formula & case & method & remark & zero phonon line (hole capture at charge 0) [eV] & relaxation energy (hole capture at charge 0) [eV] & mean phonon energy (hole capture at charge 0) [meV] & lower bound on the Huang Rhys factor (hole capture at charge 0) & classical barrier to nonradiative capture (hole capture at charge 0) [eV] & emission peak if radiative (hole capture at charge 0) [eV] \\
\hline
t-ZrO2 & Zr-site Nb (Nb_Zr) & HSE06 & this method missed its lab check on levels & 4.15 & 1.16 & 72 & 16.2 & 1.91 & 2.98 \\